crystal; symmetry; system; theory; energy relative to the unstrained cell [meV/atom]; mean in-plane stress, positive in tension [GPa]
TaMoSe4; P-3m1; (0001)-plane biaxial strain: +1.5%; PBE+D3(BJ); 5.699; 3.035
CrPt2CoO4; P-1; (010)-plane biaxial strain: +2.4%; PET-OMat-S (machine-learned potential); 15.60; 9.025